{"compound": "amorphous-SiO2/β-Ga2O3(001) stack", "system": "model's 8 Ga atoms bonded to five O in the β-Ga2O3 in a stack", "method": "PBEsol on HSE06 geometries", "remark": "atoms' shifts narrowly missed their lab check; one small model of the interface", "mean initial-state Ga 2p binding-energy shift (relative to the mean line inside the β-Ga2O3) [eV]": 0.30, "lowest initial-state Ga 2p binding-energy shift (relative to the mean line inside the β-Ga2O3) [eV]": 0.00, "highest initial-state Ga 2p binding-energy shift (relative to the mean line inside the β-Ga2O3) [eV]": 0.71}